Calculated properties

| crystal | space group | theory | elastic constant C44 [GPa] | Poisson's ratio (Hill average) | longitudinal speed of sound in a polycrystal [km/s] | transverse speed of sound in a polycrystal [km/s] | elastic Debye temperature [K] |
|---|---|---|---|---|---|---|---|
| ScYAl2O6 | #164 | MACE-MPA-0 (machine-learned potential) | 136.4 | 0.287 | 8.315 | 4.541 | 671.7 |